Simulation summary

DD-r2SCANH with spin-orbit coupling predicts that O₆SnSrTi₂ (R3m) has an excess of the least direct gap over the band gap by DD-r2SCANH of 0.19 eV.
DD-r2SCANH with spin-orbit coupling gives Ba₃OSi (R3̄c) an excess of the least direct gap over the band gap by DD-r2SCANH of 0.00 eV.
DD-r2SCANH with spin-orbit coupling predicts that B₃CsO₅ (P2₁2₁2₁) has an excess of the least direct gap over the band gap by DD-r2SCANH of 0.05 eV.
DD-r2SCANH with spin-orbit coupling gives CsH₃Se₁₀Si₄ (R3) an excess of the least direct gap over the band gap by DD-r2SCANH of 0.11 eV.
DD-r2SCANH with spin-orbit coupling predicts that SrVO2N (P4mm) has an excess of the least direct gap over the band gap by DD-r2SCANH of 0.54 eV.
DD-r2SCANH with spin-orbit coupling predicts that Cl₅ORbW (P1) has an excess of the least direct gap over the band gap by DD-r2SCANH of 0.11 eV.
DD-r2SCANH with spin-orbit coupling predicts that BaO₇Te₂Zn (Ama2) has an excess of the least direct gap over the band gap by DD-r2SCANH of 0.01 eV.
DD-r2SCANH with spin-orbit coupling predicts that CrHO₅TlZn (Pnma) has an excess of the least direct gap over the band gap by DD-r2SCANH of 0.01 eV.